Compound, Symmetry, System, Theory, Remark, Result
Ag at the coincidence-lattice interface between Cu(111) and Si-terminated 3C-SiC(111), -, "substitutional on Cu (1.2 Å from the interface plane, one solute per 0.72 nm²), 13:9 commensurate cells, misorientation 13.9°, SiC strains -1.4% and -1.4%", r2SCAN, "not checked against measurements; an idealized interface, with no sites tried inside the SiC", segregation energy from a substitutional site in bulk Cu (negative if bound) -0.05 eV
amorphous In-Zn oxide (In:Zn = 2:1), -, "In atom (bonded to 5 O; 3.21 Å from the defect) at interstitial H (charge +1; as a hydroxyl; nearest metals Zn at 2.7 Å, In at 2.7 Å, In at 2.9 Å, Zn at 3.0 Å and In at 3.2 Å)", LAK on r2SCAN geometries, "such values missed their lab check, which had only other elements; a learned potential made the glass", quadrupole coupling C_Q of ¹¹⁵In 208 MHz
"NH2/H-terminated Si(100)-(2×1) (one of each per dimer, all NH2 on the same side of the dimer row)", -, "surface Si atom (bonded to H and 2 Si, and to O of the adsorbate; 1.6 Å below the adsorbate-free surface's top heavy atom) beside reacted MoO2Cl2 (split into Cl2MoO (on N) and O (on Si)), at a coverage of 0.85/nm²", PBEsol ΔSCF on r2SCAN+rVV10 geometries, "its lab check passed, but had no case like this; other products may be lower", "core-level Si 2p3/2 binding energy (from the vacuum level of the adsorbate-free surface, calibrated to one measured line) 104.50 eV; core-level Si 2p3/2 binding-energy shift (relative to the substrate's own line) 1.11 eV"
clean GaN(0001) with a 2×2 Ga-adatom reconstruction, -, "neutral Be atom on Ga's site, A = 1.05 nm² per surface cell", RPBE//r2SCAN+rVV10, r2SCAN+rVV10 missed its lab check; includes a rearrangement of the surface; the polar slab has an unscreened field, segregation energy from the fifth atomic layer to the top atomic layer (a site that bears an adatom) (negative if favourable) -0.86 eV
bare RuAl(110), -, "N atom (in C2H5N; bonded to 2 C, and to Al and Ru of the surface) of reacted Ta(NMe2)5 (split into C8H24N4Ta (on Al and Ru), C2H5N (on Al and Ru) and H (on Ru)), coverage 1.00 per nm²", r2SCAN+rVV10, other products may be lower, shortest bond length N-C 1.39 Å; longest bond length N-C 1.46 Å; bond length N-Al (to the surface) 2.04 Å; bond length N-Ru (to the surface) 2.15 Å; height above the adsorbate-free surface's top heavy atom 1.8 Å
clean (111) surface of aluminum, -, "Zn atom (in C2H5Zn; bonded to C, and to 3 Al of the surface) of reacted ZnEt2 (split into C2H5Zn (on Al) and C2H5 (on Al)), at a coverage of 0.91/nm²", r2SCAN on r2SCAN+rVV10 geometries, other products may be lower, "Bader charge of Zn (ground state) -0.08 e; Bader charge of Zn (with the core hole, counting its charge) -0.11 e; adsorbate's gain of Bader electrons with the core hole (which overstates the charge transfer) 1.09"
polar orthorhombic (Pca21) HfO2 with Sc on 6.25% of the cation sites and compensating vacancies on 1.56% of the O sites, -, "(001) growth plane, +2% biaxial strain, disorder represented by a single quasi-random Hf30Sc2O63 supercell", r2SCAN+rVV10, -, mean Born effective charge of Sc 3.89 e; mean Born effective charge of Hf 5.17 e; mean Born effective charge of O -2.58 e
"solid Sn(C9H16NS2)2(C4H9)2 (C9H16NS2 has SMILES CCN(C(=S)[S-])C1CCCCC1, C4H9 has SMILES [CH2-]CCC)", -, "disordered molecular crystal modeled as ordered, space group P-1, 2 formula units in the primitive cell", rev-vdW-DF2, this method missed its lab check on differences between like compounds; this functional's sublimation energies depend on the pseudopotentials, static sublimation energy (no vibrations) 215.7 kJ/mol; sublimation enthalpy at 298 K (estimated as the static energy minus 2RT) 210.8 kJ/mol; energy to separate the crystal into unrelaxed molecules 238.2 kJ/mol; energy change of a free molecule on relaxing from its shape in the crystal -22.5 kJ/mol
amorphous SiO2 surface carrying 4.1 × 10¹⁴ OH/cm², -, "band of the Si-O stretch of OH bonded to Si (mixed with the motion of the slab's own bonds; bend of OH bonded to Si; the lower in wavenumber of 2 such; 3 modes per cell) at the reacting site after the step O-H* + HfCl4 → O-HfCl3* + HCl, in-plane cell area of 1.5 nm²", r2SCAN+rVV10, "such values missed their lab check in r2SCAN+rVV10; one small patch, and a learned potential made the glass; the product may have lower forms", harmonic wavenumber of the band's lowest mode 967 cm-1; harmonic wavenumber of the band's highest mode 1000 cm-1; harmonic wavenumber (as seen by a field normal to the surface) 987 cm-1; harmonic wavenumber (as seen by a field parallel to the surface) 971 cm-1
polar o-phase (Pca21) ZrO2 (100) film with 6 layers of metal ions and vacuum on both sides, -, "polar axis along c, 1 O replaced by NH on each surface per 26 Å² cell", r2SCAN+rVV10, not checked against measurements, "spacing between cation layers 1 and 2 (counted from the surface, mean of both faces) 2.636 Å; spacing between cation layers 2 and 3 (counted from the surface, mean of both faces) 2.657 Å; spacing between cation layers 3 and 4 (counted from the surface, mean of both faces) 2.655 Å"
amorphous Al2O3 with 7.2 OH per nm², -, "reaction O-H* + MoCp2H2 → O-MoH(C5H5)2* + H2 (MoCp2H2 = bis(cyclopentadienyl)dihydridomolybdenum), 1.11 nm² cell", optB88-vdW//r2SCAN+rVV10, not checked against measurements; one patch of a glass that a learned potential made; the slab has a lower form, reaction energy (from the separated reactants to the separated products) -0.42 eV
gas-phase dissociative attachment (e + GeH(OH)2 → OH + GeH(OH)⁻), -, -, B2GP-PLYP-D3(BJ)//ωB97X-D3(BJ), not checked against measurements, thermochemical threshold energy at 0 K 2.25 eV
D023 Al3Zr, I4/mmm, r2SCAN structure, HSE06, -, "product ρλ of resistivity and mean free path (constant mean free path, along a) 16.3 ×10⁻¹⁶ Ω m²; product ρλ of resistivity and mean free path (constant mean free path, along c) 31.3 ×10⁻¹⁶ Ω m²; product ρλ of resistivity and mean free path (constant mean free path, from the conductivity's mean over directions) 19.4 ×10⁻¹⁶ Ω m²"
"H-covered Si(001)-2×1, with its top two layers of Ge", -, "reaction H* + H* → H2(g) (recombinative desorption; both atoms leave one Ge atom) with both atoms from the first of two neighbouring top atoms that aren't dimerised (GeH-H and GeH-H), A = 2.36 nm² per surface cell", ωB97M-V//r2SCAN+rVV10 with a CCSD(T) cluster correction, not checked against measurements; includes a rearrangement after desorption, desorption energy of the gaseous product -0.19 eV
amorphous In-Ga-Zn oxide (In:Ga:Zn = 3:1:2), -, "O atom (bonded to 2 In and 2 Zn; 2.37 Å from the defect) at interstitial H (charge -1; as H on metal; nearest metals In at 1.7 Å, Zn at 2.4 Å, Zn at 2.4 Å, Zn at 2.5 Å and In at 2.8 Å)", r2SCAN, "such values missed their lab check; a learned potential made the glass; usually not the lowest form at this charge; the sign means little, as η is near 1", quadrupole coupling C_Q of ¹⁷O 2.45 MHz; field-gradient asymmetry η 0.97
gaseous GaMeI⁻, -, "singlet, anion of: iodo(methyl)gallium", ωB97X-D3(BJ), -, Ga-C distance 2.071 Å; Ga-I distance 2.784 Å; C-Ga-I angle 92 degrees